r2SCAN, against HSE06's band edges gives a Si-on-Se antisite defect in monoclinic Cu₂MgSiSe₃S in Cm an acceptor transition level relative to the valence band maximum of 1.31 eV and a depth of the defect's deepest level from the nearer band edge of 0.91 eV.
r2SCAN, against HSE06's band edges predicts that Zn substituting for Ga in orthorhombic ordered GaAl₂O₅ in Pnnm has an acceptor transition level relative to the valence band maximum of 2.25 eV, a depth of the defect's deepest level from the nearer band edge of 2.25 eV, a peak emission energy Eem of the defect of 1.68 eV and a classical carrier capture barrier ΔEb of 0.41 eV.
r2SCAN+rVV10, against HSE06's band edges predicts that B substituting for Ge in beta-GeS₂ has an acceptor transition level relative to the valence band maximum of 1.29 eV, a depth of the defect's deepest level from the nearer band edge of 1.29 eV, a peak emission energy Eem of the defect of 1.41 eV and a classical carrier capture barrier ΔEb of 0.65 eV.
r2SCAN, against HSE06's band edges gives an interstitial Cl atom in orthorhombic Ba₅Sc₆O₁₄ in Cmc2₁ an acceptor transition level relative to the valence band maximum of 1.27 eV and a depth of the defect's deepest level from the nearer band edge of 1.27 eV.
r2SCAN, against HSE06's band edges predicts that Hf substituting for Mo in rhombohedral Ba₃Mo₂O₉ in R-3c has an acceptor transition level relative to the valence band maximum of 1.48 eV and a depth of the defect's deepest level from the nearer band edge of 1.53 eV.
r2SCAN, against HSE06's band edges gives Li substituting for Mg in tetragonal MgBeSe₂ in I-42d an acceptor transition level relative to the valence band maximum of 0.72 eV and a depth of the defect's deepest level from the nearer band edge of 0.72 eV.
r2SCAN, against HSE06's band edges gives an interstitial O atom in monoclinic ordered CuAlTe₀.₅S₁.₅ in C2 an acceptor transition level relative to the valence band maximum of 0.80 eV and a depth of the defect's deepest level from the nearer band edge of 0.80 eV.
r2SCAN, against HSE06's band edges predicts that Cd substituting for Si in rhombohedral NiSi₆₄ in R-3m has an acceptor transition level relative to the valence band maximum of 0.12 eV and a depth of the defect's deepest level from the nearer band edge of 0.12 eV.